Simulation summary

perovskite phase of PbTiO₃, (110) film biaxially strained by +2%, space group P1, axes apc ≤ bpc, single-domain state at 0 K, mechanically clamped by LDA (remark: the same calculation in r2SCAN+rVV10 missed its lab check; the cell is polar, so this may be a frozen ferroelectric's response; one mode may be slightly unstable) → large-signal εr (E ⊥ film plane, ±1 MV/cm) 148, out-of-plane induced polarization at 1 MV/cm (stiffer sense) 12.84 μC cm⁻², energy density ∫E dP on charging to 1 MV/cm in the stiffer of the two out-of-plane directions 6.35 J/cm³